DFT results

1. β-Si3N4(0001) surface with 6.0 F atoms and 6.0 NH groups per nm², etch step (*N)2SiF2 + HF(g) + HF(g) → (*N)SiF3 + *NH + HF(g) (HF breaking the Si-N back bond, with a second HF as the proton's relay; once the site has reacted with 1 HF; the site also has a dative bond to *NH2), 1.50 nm² cell: r2SCAN+rVV10 (remark: other bonds change too) length of the new silicon–fluorine bond in the reaction product 1.58 Å, length of the new nitrogen–hydrogen bond in the reaction product 1.02 Å